DFT results

OH-covered β-Ga2O3(010) (terminal hydroxyl density 5.8 nm⁻², bridging hydroxyl density 5.8 nm⁻²), Ga atom (in CH4GaO; bonded to O and C, and to 2 O of the surface) of the adsorbed product of the step O-GaMe2* + H2O → O-GaMe(OH)* + CH4 (earlier: GaMe3 binds at O-H and loses Me as CH4), adsorbed at a surface density of 0.73 × 10¹⁴ per cm² / r2SCAN ΔSCF on r2SCAN+rVV10 geometries (remark: not checked against measurements; the product may have lower forms) / Ga 2p3/2 XPS chemical shift vs. Ga bonded to 3 C in gas-phase TMGa -0.18 eV / initial-state term of the Ga 2p3/2 BE shift, ref. Ga bonded to 3 C in gaseous GaMe3 0.55 eV / final-state effect on the Ga 2p3/2 core-level binding-energy shift relative to Ga bonded to 3 C in gas-phase Ga(CH3)3 -0.73 eV
bare GaN(10-10), surface Ga atom (bonded to 3 N, and to S of the adsorbate; 0.1 Å below the adsorbate-free surface's top heavy atom) beside intact adsorbed EtSH, coverage 1.01 per nm² / PBEsol ΔSCF on r2SCAN+rVV10 geometries (remark: its lab check passed, but had no case like this; at best metastable, as a reacted form is lower) / binding energy offset of the gallium 2p3/2 photoemission peak from the substrate's own peak 0.35 eV
bare In0.5Ga0.5As(110), surface Ga atom (bonded to 3 As, and to N of the adsorbate; 0.6 Å below the adsorbate-free surface's top heavy atom) beside intact adsorbed aniline, coverage 0.69 per nm² / PBEsol ΔSCF on r2SCAN+rVV10 geometries (remark: its lab check passed, but had no case like this; the alloy is an ordered stand-in) / binding energy offset of the gallium 2p3/2 photoemission peak from the substrate's own peak 0.07 eV
bare GaAs(110) surface, surface Ga atom (bonded to 3 As, and to S of the adsorbate; 0.2 Å below the adsorbate-free surface's top heavy atom) beside the adsorbed product of the step H2S → SH* + H* (H2S dissociates at a bond to H), adsorbed at a surface density of 0.74 × 10¹⁴ per cm² / PBEsol ΔSCF on r2SCAN+rVV10 geometries (remark: its lab check passed, but had no case like this; the product may have lower forms) / binding energy offset of the gallium 2p3/2 photoemission peak from the substrate's own peak -0.05 eV